Q: What does LAK + Landauer transport give for C at the (10-12)[1-210] symmetric tilt grain boundary in hcp Ru (interstitial, 1.46 solute atoms per nm²) (remark: the same calculation in r2SCAN missed its lab check on pure metals' clean boundaries; may not be converged)?
A: The change in specific resistance relative to the clean grain boundary is -0.024 fΩ m², the resistance-area product is 0.526 fΩ m², the mean electron reflection probability is 47.9 % and the Landauer G/A is 0.9107 ×10¹⁵ S/m².